Experimentally, TiCo (Pm-3m) has a band gap of 0 eV (a metal, no gap). Calculations on cubic TiCo (space group Pm-3m, no. 221) with rev-vdW-DF2 yield a calculated band gap of 0.00 eV.